r²SCAN predicts that AgGeRhS4 in Imma (absolute temperature 300 K) has a lattice thermal conductivity along the a axis of 4.9 W m-1 K-1, a κL along b of 5.4 W m-1 K-1 and a lattice thermal conductivity along [001] of 5.0 W m-1 K-1.
HSE06+SOC predicts that electron transport in I2OSr2 in Ibam has a (S²σ/τ)_max at room temperature of 4.2 ×10¹⁰ W/(m K² s), a (S²σ/τ)_max at T = 600 K of 14 ×10¹⁰ W/(m K² s) and a (S²σ/τ)_max at T = 900 K of 23 ×10¹⁰ W/(m K² s).
HSE06+SOC gives holes in Rb2S3 in Cmc21 a Seebeck coefficient at 600 K and a carrier concentration of 1e+18 cm⁻³ of 753 μV/K, a Seebeck coefficient at 600 K and a carrier concentration of 1e+19 cm⁻³ of 555 μV/K, a Seebeck coefficient at 600 K and a carrier concentration of 1e+20 cm⁻³ of 356 μV/K and a Seebeck coefficient at 600 K and a carrier concentration of 1e+21 cm⁻³ of 157 μV/K.
HSE06+SOC predicts that electron transport in barium copper oxide (Ba2Cu2O5) in Pna2_1 (remark: The electrons are so heavy that they may hop rather than move in bands, which the calculation assumes) has a (S²σ/τ)_max at room temperature of 8.4 ×10¹⁰ W/(m K² s), a (S²σ/τ)_max at T = 600 K of 12 ×10¹⁰ W/(m K² s) and a (S²σ/τ)_max at T = 900 K of 15 ×10¹⁰ W/(m K² s).